{"formula": "NbAlC₂", "sg": "#186", "xc": "MACE-MPA-0+D3(BJ) (machine-learned potential)", "volume [Å³/atom]": 13.1}
{"formula": "LiMnPO4", "sg": "Pnma", "xc": "PBEsol", "remark": "not the ground state", "maximum distance from O to its first-shell neighbors [Å]": 1.566}
{"formula": "HfLi₄CO₆", "sg": "#5", "xc": "MACE-MPA-0 (machine-learned potential)", "remark": "without LO-TO splitting", "highest optical phonon frequency at Γ [cm-1]": 1461}
{"formula": "rock-salt indium(III) nitride", "xc": "PBE", "isotropic aggregate V_P [km/s]": 5.899, "transverse wave speed c_T in a polycrystalline solid [km/s]": 3.410, "Debye temperature from elastic constants [K]": 476.5, "experimental value": "InN (P63mc): Debye temperature = 660 K (298 K)"}
{"formula": "Cd₂Mg₃O₅", "sg": "#71", "xc": "MACE-MPA-0 (machine-learned potential)", "Voigt–Reuss–Hill shear modulus [GPa]": 68.06, "Young's modulus (Voigt–Reuss–Hill average) [GPa]": 174.9}
{"formula": "PtCo₂Fe", "sg": "#12", "xc": "EAM (force field)", "volume [Å³/atom]": 11.5}
{"formula": "lead zirconate titanate 50/50", "sg": "#99", "xc": "SCAN", "remark": "doubtful: it includes the strain energy of another functional's geometry", "formation enthalpy [eV/atom]": -2.70}
{"formula": "FeMgO₂", "sg": "#166", "xc": "LDA+U", "total magnetic moment per atom [μB per atom]": 1.00}
{"formula": "Al₃Ga₃N₄As₂", "sg": "#25", "case": "uniaxial [010] strain of -1%", "xc": "r2SCAN", "density of electronic states g(E) within roughly 0.4 eV on either side of the Fermi level [states/eV per atom]": 0.098, "E_strain [meV/atom]": 0.608, "applied uniaxial stress (σ > 0 for tension) [GPa]": -1.299}
{"formula": "ZnNi₂Ge", "sg": "#225", "xc": "PBEsol", "lattice parameter along the a axis [Å]": 5.723, "ρ [g/cm3]": 9.049, "average nearest-neighbour interatomic distance [Å]": 2.478}
{"formula": "CoMo₃", "sg": "#65", "xc": "TPSS", "calculated energy band gap [eV]": 0.00}
{"formula": "GaAlCo₂Ag₂O₆", "sg": "#25", "case": "FM", "xc": "PBE", "volume [Å³/atom]": 11.7}
{"formula": "NiCo₅HfGe₆", "sg": "#35", "case": "uniaxially strained by +2.25% along [100], zero transverse strain", "xc": "PBEsol", "calculated energy band gap [eV]": 0.00}
{"formula": "BeMgSe₂", "sg": "#186", "xc": "PET-MAD-S 1.6 (machine-learned potential)", "minimum optical phonon frequency ω_min at the Γ point (imaginary modes negative) [cm-1]": -96.37}
{"formula": "GaIn₃P₄", "sg": "#97", "xc": "PBE", "remark": "doubtful: it includes the strain energy of another functional's geometry", "formation enthalpy [eV/atom]": 0.28}
{"formula": "Zn₅CdMg₂O₈", "sg": "#8", "case": "+1% biaxial strain in (001), no Poisson relaxation", "xc": "r2SCAN", "average nearest-neighbour interatomic distance [Å]": 1.994, "min. O–1NN distance [Å]": 1.945, "maximum distance from O to its first-shell neighbors [Å]": 2.215}